Computed values

Task: estimate the r2SCAN+rVV10 result for fluorinated bixbyite Y2O3(111) (3.1 bridging F/nm²) after adsorption of 4.1 HF/nm² (1.94 nm² supercell) (remark: a rebuilt layer, which a real surface needn't reach).
Answer: mean Bader charge before the modification (surface O bonded to 1 H of the added atoms) -1.46 e, mean Bader charge after the modification (surface O bonded to 1 H of the added atoms) -1.36 e, mean length of the intact back bonds to Y before the modification (surface O bonded to 1 H of the added atoms) 2.223 Å and mean length of the intact back bonds to Y after the modification (surface O bonded to 1 H of the added atoms) 2.453 Å

Task: estimate the r2SCAN+rVV10 result for S-covered Ir(100) at a coverage of 13.6 S atoms/nm², starting from the clean surface (1.18 nm² supercell) (remark: a rebuilt layer, which a real surface needn't reach).
Answer: mean Bader charge before the modification (lifted surface Ir bonded to 4 S of the added atoms) -0.06 e, mean Bader charge after the modification (lifted surface Ir bonded to 4 S of the added atoms) 0.39 e, mean length of the intact back bonds to Ir before the modification (lifted surface Ir bonded to 4 S of the added atoms) 2.711 Å and mean length of the intact back bonds to Ir after the modification (lifted surface Ir bonded to 4 S of the added atoms) 2.864 Å

Q: What does r2SCAN+rVV10 give for the initially bare (010) surface of α-MoO3 after O → 2 Cl exchange at 5.4 O sites per nm² (1.29 nm² supercell) (remark: a rebuilt layer, which a real surface needn't reach; the slab may be too thin)?
A: The mean Bader charge before the modification (surface Mo bonded to 1 Cl of the added atoms) is 2.80 e, the mean Bader charge after the modification (surface Mo bonded to 1 Cl of the added atoms) is 2.72 e, the mean length of the intact back bonds to O before the modification (surface Mo bonded to 1 Cl of the added atoms) is 1.954 Å and the mean length of the intact back bonds to O after the modification (surface Mo bonded to 1 Cl of the added atoms) is 1.921 Å.

Task: estimate the r2SCAN+rVV10 result for OH/H-terminated AlN(10-10) (OH on every top Al, H on every top N) with 8.6 HCl nm⁻² adsorbed (0.93 nm² supercell) (remark: a rebuilt layer, which a real surface needn't reach; the starting surface has a lower form).
Answer: mean Bader charge before the modification (lifted surface N bonded to 3 H of the added atoms) -2.09 e and mean Bader charge after the modification (lifted surface N bonded to 3 H of the added atoms) -1.12 e

Q: What does r2SCAN+rVV10 give for initially bare tetragonal SrTiO3(001), TiO2-ended, after adsorbing 9.9 HCl per nm² (1.21 nm² cell) (remark: a rebuilt layer, which a real surface needn't reach)?
A: The mean Bader charge before the modification (surface O bonded to 1 H of the added atoms) is -1.26 e, the mean Bader charge after the modification (surface O bonded to 1 H of the added atoms) is -1.29 e, the mean length of the intact back bonds to Sr, Ti before the modification (surface O bonded to 1 H of the added atoms) is 2.277 Å and the mean length of the intact back bonds to Sr, Ti after the modification (surface O bonded to 1 H of the added atoms) is 2.476 Å.

Task: estimate the r2SCAN+rVV10 result for β-Si3N4(10-10) carrying NH2 at 4.5 per nm² and NH at 4.5 per nm², with 1.5 NH2 per nm² converted to Cl (1.32 nm² supercell).
Answer: mean Bader charge before the modification (surface Si bonded to 1 Cl of the added atoms) 3.21 e, mean Bader charge after the modification (surface Si bonded to 1 Cl of the added atoms) 3.17 e, mean length of the intact back bonds to N before the modification (surface Si bonded to 1 Cl of the added atoms) 1.733 Å and mean length of the intact back bonds to N after the modification (surface Si bonded to 1 Cl of the added atoms) 1.719 Å

Q: What does r2SCAN+rVV10 give for Cl-covered Pd(111) at a coverage of 15.3 Cl atoms/nm², starting from the clean surface (0.79 nm² supercell) (remark: a rebuilt layer, which a real surface needn't reach; its electronic state is in doubt; r2SCAN+rVV10's magnetism here may be an artefact)?
A: The mean Bader charge before the modification (lifted surface Pd bonded to 4 Cl of the added atoms) is -0.04 e and the mean Bader charge after the modification (lifted surface Pd bonded to 4 Cl of the added atoms) is 0.68 e.

Task: estimate the r2SCAN+rVV10 result for diamond(111), with one H on each top C atom, after replacing 13.7 H per nm² by F (0.88 nm² supercell).
Answer: mean Bader charge before the modification (surface C bonded to 1 F of the added atoms) 0.02 e, mean Bader charge after the modification (surface C bonded to 1 F of the added atoms) 0.60 e, mean length of the intact back bonds to C before the modification (surface C bonded to 1 F of the added atoms) 1.532 Å and mean length of the intact back bonds to C after the modification (surface C bonded to 1 F of the added atoms) 1.535 Å

Q: What does r2SCAN+rVV10 give for S-covered Cu(100) at a coverage of 3.9 S atoms/nm², starting from the clean surface (1.01 nm² supercell)?
A: The mean Bader charge before the modification (surface Cu bonded to 1 S of the added atoms) is -0.02 e, the mean Bader charge after the modification (surface Cu bonded to 1 S of the added atoms) is 0.16 e, the mean length of the intact back bonds to Cu before the modification (surface Cu bonded to 1 S of the added atoms) is 2.499 Å and the mean length of the intact back bonds to Cu after the modification (surface Cu bonded to 1 S of the added atoms) is 2.518 Å.

Q: What does r2SCAN+rVV10 give for a rearranged form of fluorinated hexagonal La2O3(0001), with F, after adsorbing 6.7 HF per nm² (1.20 nm² supercell) (remark: a rebuilt layer, which a real surface needn't reach)?
A: The mean Bader charge before the modification (surface La bonded to 1 F of the added atoms) is 2.20 e, the mean Bader charge after the modification (surface La bonded to 1 F of the added atoms) is 2.23 e, the mean length of the intact back bonds to F, O before the modification (surface La bonded to 1 F of the added atoms) is 2.440 Å and the mean length of the intact back bonds to F, O after the modification (surface La bonded to 1 F of the added atoms) is 2.463 Å.

Task: estimate the r2SCAN+rVV10 result for the (010) face of orthorhombic NiSi (Pnma, b shortest), initially bare, with nitrogen adsorbed at an areal density of 10.6 atoms nm⁻² (1.13 nm² supercell) (remark: a rebuilt layer, which a real surface needn't reach; the starting surface has a lower form).
Answer: mean Bader charge before the modification (surface Si bonded to 3 N of the added atoms) 0.41 e, mean Bader charge after the modification (surface Si bonded to 3 N of the added atoms) 2.55 e, mean length of the intact back bonds to Ni before the modification (surface Si bonded to 3 N of the added atoms) 2.428 Å and mean length of the intact back bonds to Ni after the modification (surface Si bonded to 3 N of the added atoms) 2.439 Å

Q: What does r2SCAN+rVV10 give for amorphous Si2N2O whose surface holds 1.7 NH2, 3.4 OH and 3.4 NH per nm², following adsorption of 5.1 HF per nm² (1.18 nm² supercell) (remark: a rebuilt layer, which a real surface needn't reach; one patch of a glass that a learned potential made; the starting surface has a lower form)?
A: The mean Bader charge before the modification (lifted surface N bonded to 1 H of the added atoms) is -2.02 e and the mean Bader charge after the modification (lifted surface N bonded to 1 H of the added atoms) is -1.13 e.